formula; symmetry; functional; calculated E_gap [eV]
Pb3Zr2TiO9; Pm, #6; HSE06; 3.84